{"formula": "ordered Hf₀.₅Zr₀.₅O₂", "sg": "P2₁, no. 4", "case": "Auᵢ center, ordered phase of the alloy", "xc": "DFT (r2SCAN)", "Bader charge of the Au atom (defect charge +4) [e]": 1.21, "Bader charge of the Au atom (defect charge +3) [e]": 1.02, "Bader charge of the Au atom (defect charge +1) [e]": 0.36, "Bader charge of the Au atom (defect charge -1) [e]": -0.50}
{"formula": "zinc-blende GaP", "sg": "F4̄3m, no. 216", "case": "Auᵢ center", "xc": "DFT (r2SCAN)", "Bader charge of the Au atom (defect charge +1) [e]": -0.31, "Bader charge of the Au atom (defect charge 0) [e]": -0.33, "Bader charge of the Au atom (defect charge -1) [e]": -0.33}